Simulation summary

crystal & symmetry & system & functional & remark & result \\
\hline
BaSn5 & P6/mmm, hexagonal & - & r²SCAN & doubtful & average DOS within approximately ±0.2 eV of the Fermi level 0.392 states/eV per atom \\
NaAuSe2 & C2/m & - & LDA & - & average DOS within approximately ±0.2 eV of the Fermi level 0.137 states/eV per atom \\
Zr2IrNi & Amm2, orthorhombic & - & LDA & - & average DOS within approximately ±0.2 eV of the Fermi level 0.785 states/eV per atom; mean Fermi speed 3.349 10⁵ m/s \\
CuCo5 & Cmmm & +0.75% biaxial strain in the (100) plane & LDA & - & average DOS within approximately ±0.2 eV of the Fermi level 1.131 states/eV per atom; spin polarisation of the electronic states near the Fermi level -70.25 %; largest atomic spin magnetic moment 1.620 μB \\
Co2AgCuAl6 & P3m1, trigonal & at 6 GPa & r2SCAN-L & - & average DOS within approximately ±0.2 eV of the Fermi level 0.349 states/eV per atom \\
HfNi5As & P4/mmm, tetragonal & - & LDA & - & average DOS within approximately ±0.2 eV of the Fermi level 0.484 states/eV per atom \\
LaLi2Au3 & P4/mmm, tetragonal & - & PBEsol+U & - & average DOS within approximately ±0.2 eV of the Fermi level 0.524 states/eV per atom \\
PdTl6 & P4/mmm, tetragonal & on the lattice of PdIn6 & HSE12s+SOC & - & average DOS within approximately ±0.2 eV of the Fermi level 0.365 states/eV per atom \\
L21 UNi2In & - & - & r2SCAN+rVV10 & - & average DOS within approximately ±0.2 eV of the Fermi level 1.379 states/eV per atom; mean Fermi speed 1.985 10⁵ m/s \\
WCu7 & Fm-3m, cubic & on the lattice of WCo7 & HSE12s & - & average DOS within approximately ±0.2 eV of the Fermi level 0.329 states/eV per atom; spin polarisation of the electronic states near the Fermi level -8.86 %; largest atomic spin magnetic moment 2.455 μB \\
RhPt2Cu4Ni & I4/mmm, tetragonal & - & HSE06 & - & average DOS within approximately ±0.2 eV of the Fermi level 0.599 states/eV per atom \\
TiAuAl & P63/mmc, hexagonal & -1.5% biaxial strain in the (10-10) plane & r2SCAN+SOC & - & average DOS within approximately ±0.2 eV of the Fermi level 0.825 states/eV per atom; E_strain 5.811 meV/atom; mean in-plane normal stress in the tension-positive convention -3.873 GPa \\
AuIn & P21/m, monoclinic & - & r²SCAN & - & average DOS within approximately ±0.2 eV of the Fermi level 0.296 states/eV per atom \\
Rb2WClI2Br3 & Fmm2, orthorhombic & +1% uniaxial strain along [100] & r2SCAN+SOC & - & average DOS within approximately ±0.2 eV of the Fermi level 0.946 states/eV per atom \\
Ba2RuPdZn & Imm2, orthorhombic & on the lattice of Ca2RuPdZn & vdW-DF2 & - & average DOS within approximately ±0.2 eV of the Fermi level 0.324 states/eV per atom \\
Ba2Sr2Zn & I4/mmm, tetragonal & +0.75% uniaxial strain along [100] & r²SCAN & - & average DOS within approximately ±0.2 eV of the Fermi level 1.175 states/eV per atom; E_strain 0.208 meV/atom; uniaxial stress σ (positive in tension) 0.170 GPa \\